{"formula": "Ca2LaAlN", "sg": "P4/mmm", "xc": "r2SCAN meta-GGA", "formation energy [eV atom⁻¹]": -0.74}
{"formula": "Ir2Hg5", "sg": "C2/m, no. 12", "xc": "vdW-DF3-opt2", "formation energy [eV atom⁻¹]": 0.31}
{"formula": "MnWB4", "sg": "Immm", "xc": "PET-OMat-S (machine-learned potential)", "formation energy [eV atom⁻¹]": -0.21}
{"formula": "BaAuZnIn", "sg": "R3m, no. 160", "xc": "MS-B86bl", "remark": "doubtful: it includes the strain energy of another functional's geometry", "formation energy [eV atom⁻¹]": -0.46}
{"formula": "BaMg2Bi2", "sg": "I4/mmm, no. 139", "xc": "PET-MAD-S 1.6 (machine-learned potential)", "formation energy [eV atom⁻¹]": -0.79}
{"formula": "IrCuGa4", "sg": "P4/mmm, no. 123", "xc": "HSE06 hybrid DFT", "formation energy [eV atom⁻¹]": -0.28}
{"formula": "PtPd", "sg": "P-6m2, no. 187", "xc": "PET-MAD-S 1.6 (machine-learned potential)", "formation energy [eV atom⁻¹]": -0.03}
{"formula": "NbCu3", "sg": "P4/mmm", "xc": "r2SCAN meta-GGA", "formation energy [eV atom⁻¹]": 0.05}